- C40 tantalum digermanide: r2SCAN+SOC DOS within ~0.2 eV of E$_{F}$ 0.345 states/eV per atom
- BaLaPd$_{2}$As$_{2}$ (P$\bar{3}$m1): PBEsol+SOC DOS within ~0.2 eV of E$_{F}$ 0.293 states/eV per atom
- titanium(II) sulfide (P$\bar{6}$m2): r2SCAN meta-GGA DOS within ~0.2 eV of E$_{F}$ 0.163 states/eV per atom, mean Fermi speed 2.536 10⁵ m/s
- 2H-niobium disulphide, +2.25% biaxial strain parallel to (0001): GFN1-xTB (tight binding) (remark: doubtful: it relaxed to a cell whose proportions differ from the given one's by over 8%) DOS within ~0.2 eV of E$_{F}$ 1.518 states/eV per atom, energy difference ΔE with respect to the unstrained lattice 7.971 meV per atom, average in-plane stress (σ$_{xx}$ + σ$_{yy}$)/2 (tensile > 0) 3.046 GPa
- V4Mn5 (I4/mmm), +1.5% shear strain between [001] and [100]: DFT (PBEsol) DOS within ~0.2 eV of E$_{F}$ 0.973 states/eV per atom, energy difference ΔE with respect to the unstrained lattice 0.731 meV per atom, shear component of the stress tensor 1.368 GPa
- V3B4 (Immm), +1.5% shear strain between [001] and [010]: DFT (PBEsol) DOS within ~0.2 eV of E$_{F}$ 0.405 states/eV per atom, energy difference ΔE with respect to the unstrained lattice 1.414 meV per atom, shear component of the stress tensor 3.616 GPa
- V$_{2}$NbGa$_{2}$ (P4/mbm), uniaxial strain ε = -1.6% along [110]: HSE06 hybrid DFT DOS within ~0.2 eV of E$_{F}$ 0.356 states/eV per atom, energy difference ΔE with respect to the unstrained lattice 2.994 meV per atom, σ$_{uniaxial}$ (tensile > 0) -4.067 GPa
- LuGe$_{3}$ (Cmcm): DFT (PBEsol) DOS within ~0.2 eV of E$_{F}$ 0.316 states/eV per atom, Voigt–Reuss–Hill shear modulus 59.55 GPa, modulus of elasticity (Hill average) 145.0 GPa, isotropic Poisson ratio (VRH) 0.217, isotropic aggregate V$_{P}$ 4.388 km/s, aggregate shear-wave velocity V$_{S}$ 2.637 km/s
- WCoNi2Al4 (P4/mmm): WC DOS within ~0.2 eV of E$_{F}$ 0.602 states/eV per atom, spin polarization near E$_{F}$ -19.98 %, largest atomic spin magnetic moment 0.707 μB
- W$_{3}$TiC$_{2}$Ge$_{2}$ (P3m1): LDA (VWN) DOS within ~0.2 eV of E$_{F}$ 0.378 states/eV per atom
- MoRe$_{2}$B$_{4}$ (Immm), cell parameters taken from MoMn$_{2}$B$_{4}$: DFT (PBEsol) DOS within ~0.2 eV of E$_{F}$ 0.434 states/eV per atom
- Mg$_{2}$RuCu (P4/mmm), +2% biaxial strain parallel to (110): HSE06 hybrid DFT DOS within ~0.2 eV of E$_{F}$ 0.318 states/eV per atom, mean Fermi speed 5.823 10⁵ m/s, energy difference ΔE with respect to the unstrained lattice 6.579 meV per atom, average in-plane stress (σ$_{xx}$ + σ$_{yy}$)/2 (tensile > 0) 3.479 GPa